We ran r2SCAN+rVV10 on CaCuBi (space group P63/mmc) and found that its small-sphere absorption in water over the 400–700 nm range is 13 μm²/μm³ and its small-sphere absorption in water over the 700–1350 nm range is 1.2 μm²/μm³.